DFT results

r²SCAN gives Ca$_4$Pd$_3$Au (P4/mmm) a DOS(E$_F$) (with SOC) of 0.27 per eV per atom.